Task: estimate the B2GP-PLYP-D3(BJ)//ωB97X-D3(BJ) result for the gas-phase dissociation GaMe2(nBu) → GaMe(nBu) + CH3 (remark: not checked against measurements).
Answer: ΔE_diss(0 K) 3.18 eV

Q: What does DD-PBE0 give for N occupying the oxygen site in amorphous 2:3:1 In-Ga-Zn oxide (at the oxygen site bound to gallium at 1.87 and 2.04 Å and to indium at 2.26 and 2.41 Å prior to defect formation) (remark: a learned potential made the glass; not checked against measurements, and a related check on crystals missed; a single hole may be bound too weakly; one site in one model; may include the glass's own relaxation)?
A: The donor level (+1/0) below Ec is 1.72 eV, the acceptor level (0/-1) below Ec is 1.66 eV, the donor level (+1/0) above Ev is 1.97 eV and the acceptor level (0/-1) above Ev is 2.02 eV.

Q: What does ωB97M-V//ωB97X-D3(BJ) give for the gas-phase dissociation HfMeCl2⁻ → HfCl2 + CH3⁻ (remark: not checked against measurements)?
A: The 0 K dissociation energy is 4.01 eV.

Task: estimate the CCSD(T)//ωB97X-D3(BJ) result for the gas-phase dissociative electron attachment e⁻ + SeH(NEtMe) → SeH⁻ + NEtMe (remark: not checked against measurements).
Answer: thermochemical threshold at 0 K -0.08 eV

Q: What does PBE0-D3(BJ)//ωB97X-D3(BJ) give for the gas-phase ion-pair formation e⁻ + Rh(NMe2)2 → Rh(NMe2)⁺ + NMe2⁻ + e⁻ (remark: not checked against measurements; a ground state's spin is unsure)?
A: The thermochemical threshold at 0 K is 8.88 eV.

Task: estimate the rev-vdW-DF2 result for H adatom layer on the (0001) face of ruthenium (1.02 nm² of surface per periodic cell).
Answer: average formation energy per adsorbed species at 1.0 per square nanometre, relative to H2 in the gas phase -0.62 eV, average formation energy per adsorbed species at 3.9 per square nanometre, relative to H2 in the gas phase -0.62 eV, average formation energy per adsorbed species at 7.9 per square nanometre, relative to H2 in the gas phase -0.59 eV, average formation energy per adsorbed species at 9.8 per square nanometre, relative to H2 in the gas phase -0.58 eV, average formation energy per adsorbed species at 11.8 per square nanometre, relative to H2 in the gas phase -0.58 eV and average formation energy per adsorbed species at 13.8 per square nanometre, relative to H2 in the gas phase -0.57 eV

Q: What does RPBE//rev-vdW-DF2 give for NH3(a) → NH2(a) + H(a) on NiAl(110)-Al/Ni?
A: The forward barrier Ea,fwd, referenced to the adsorbed reactant is 1.26 eV and the apparent activation energy relative to the gas-phase reactant is 0.78 eV.

Q: What does r²SCAN + T-matrix and Boltzmann transport give for a phosphorus-for-silicon substitution in zinc-blende GeSi (ordered model, q = +1, n_def = 1×10²⁰ cm⁻³, without phonon-carrier scattering) (remark: this method missed its lab check on dopants that give free carriers; the real, disordered material conducts heat much less well)?
A: The average phonon-defect relaxation rate 1/τ at 0.5 THz, force-constant change only is 0.00024 ns⁻¹, the average phonon-defect relaxation rate 1/τ at 1 THz, force-constant change only is 0.0059 ns⁻¹, the average phonon-defect relaxation rate 1/τ at 1.5 THz, force-constant change only is 0.046 ns⁻¹, the average phonon-defect relaxation rate 1/τ at 2 THz, force-constant change only is 0.23 ns⁻¹, the average phonon-defect relaxation rate 1/τ at 3 THz, force-constant change only is 5.8 ns⁻¹ and the average phonon-defect relaxation rate 1/τ at 4 THz, force-constant change only is 4.5 ns⁻¹.

Task: estimate the r2SCAN meta-GGA result for an O atom (bonded to 3 In and 1 Ga; 2.50 Å from the defect) at interstitial H (charge -1; as H on metal; nearest metals Ga at 1.6 Å, Zn at 2.4 Å, Zn at 2.4 Å, Zn at 2.8 Å and In at 3.0 Å) in amorphous InGaZnO4 with a low mass density of 5.24 g cm⁻³ (remark: such values missed their lab check; a learned potential made the glass; usually not the lowest form at this charge).
Answer: ¹⁷O C_Q -1.45 MHz and electric-field-gradient (EFG) asymmetry η 0.64

Task: estimate the RPBE//rev-vdW-DF2 result for N–O bond cleavage in adsorbed NO, leaving N* and O*, on θ-CuAl2(001) with Al termination (remark: the saddle has no imaginary mode on a rigid slab; the surface itself rearranges).
Answer: forward barrier Ea,fwd, referenced to the adsorbed reactant 0.23 eV

Q: What does RPBE//rev-vdW-DF2 give for CH2N(a) → CH2(a) + N(a) on CoAl(110)-Al/Co?
A: The forward barrier Ea,fwd, referenced to the adsorbed reactant is 1.92 eV.

Q: What does HSE06 hybrid DFT give for an aluminum-for-silicon substitution neighboring an aluminum-for-silicon substitution in alpha-quartz silica (P3221) (charge -1, spin 1/2, about C1 symmetry, nucleus: Si with 4 O at 1.58 to 1.62 Å, 3.47 Å from the atom with the most spin) (remark: the isotropic part lacks core polarization)?
A: The smallest-magnitude principal value of the ²⁹Si hyperfine tensor is 0.06 MHz, the ²⁹Si hyperfine parameter A2 (principal values ordered by magnitude) is 1.05 MHz and the largest-magnitude principal value of the ²⁹Si hyperfine tensor is 1.09 MHz.